r2SCAN-D4//ωB97X-D3(BJ) gives the silyl-transfer reaction GeH4 + SiHCl3 → GeH3SiCl3 + H2 in the gas phase (remark: not checked against measurements) an activation enthalpy at 298 K (from separated reactants, singlet path) of 250.4 kJ/mol.